Computed values

We ran r²SCAN on the Ta-doped Σ11(332)[1$\bar{1}$0] symmetric tilt grain boundary in bcc Mo (substitutional at Mo site, 1.07 solute atoms/nm²) and found that its shortest Ta-Mo contact is 2.72 Å, its Bader charge of the Ta solute is 0.68 e and its increase in normal expansion over the pure, solute-free grain boundary is 0.00 Å.